GaAlP2 (P3m1), neutral missing P atom (site 6 of 6), vs. pure elements, 36 atoms/cell by PW91 (remark: doubtful: it includes the strain energy of another functional's geometry) → ΔE_f 3.05 eV
CoCuAl (F-43m), Cd substituting for Al, 1 in 8 by PBEsol → mean density of states in a window of roughly ±0.4 eV centred on E_F 1.148 states/eV per atom, spin polarization around the Fermi energy -2.63 %, net spin magnetisation per cell 0.219 μ_B, maximum local spin moment 0.069 μ_B
MoW2N3 (P31c), Sn substituting for W (site 1 of 2), 1 in 12 by optB88-vdW → mean density of states in a window of roughly ±0.4 eV centred on E_F 0.450 states/eV per atom
InBP2 (R3m) by PBEsol → V/N 17.8 Å³ per atom
rock-salt MgSe (Fm-3m) by WC → frequency of the highest optical mode at Γ in the computed cell 225.4 1/cm
Ta2NbN3 (Ima2), (010) facet, thickness t = 8.9 Å by PBE → mean density of states in a window of roughly ±0.2 eV centred on E_F 0.516 states/eV per atom
Na4SnS4 (P-42_1c), (001) facet, thickness t = 6.9 Å by PET-OMat-S (machine-learned potential) → surface energy 0.34 J m-2
In3P2Sb (Imm2), (010) surface, 12.9 Å film by CHGNet 0.3.0 (machine-learned potential) → surface energy 0.21 J m-2
MgCdZn2O4 (P3m1) by PBE → calculated E_g (direct) 0.600 eV
Zr3TiN4 (Pm-3m), neutral Zr-on-Ti antisite defect, cell size N_atoms = 32 by PBE → average outward displacement of the defect's nearest neighbors 0.045 Å, maximum change in position of a host atom 0.045 Å
CaCN2 (R-3m), (11-20) surface, 3.7 Å film by r²SCAN → mean NN distance 1.494 Å, slab thickness between the outermost nuclei 1.900 Å, shortest nearest-neighbor distance 1.227 Å
GaAl5Sb6 (Pm), neutral Ga-on-Al antisite defect (site 3 of 5), vs. pure elements, 24 atoms/cell by PET-MAD-S 1.6 (machine-learned potential) → ΔE_f 0.06 eV
IrCoGeSi (P2_1) by PBE (remark: doubtful) → arithmetic mean of the Voigt and Reuss shear moduli 62.23 GPa, Young's modulus (Voigt–Reuss–Hill average) 164.9 GPa, Poisson's ratio (Hill) 0.325, polycrystalline P-wave velocity 4.633 km/s, isotropic aggregate V_S 2.359 km/s, Debye temperature from elastic wave velocities 334.2 K
Al3PAs2 (Imm2), (010) surface, 6.0 Å film by LAK → VBM depth below vacuum 5.82 eV
AuIn2Sb2 (P2/c), (001) surface, 8.6 Å film by PBEsol → calculated electronic band gap 0.00 eV
InSbTe3 (P-1), neutral Sb-on-Te antisite defect (next to 3 In, 2 Sb and 1 Te), cell size N_atoms = 30 by PBE → average outward displacement of the defect's nearest neighbors -0.074 Å, maximum change in position of a host atom 0.185 Å